Computed values

Q: What does r2SCAN give for hexagonal AlP (aluminum phosphide) (P6<sub>3</sub>)?
A: The magnetic moment is 0.00 Bohr magnetons per atom.

Q: What does HSE06 give for tetragonal Pb<sub>15</sub>CrS<sub>32</sub> (I4) (remark: the magnetic order is undecided)?
A: The magnetic moment is 0.08 Bohr magnetons per atom.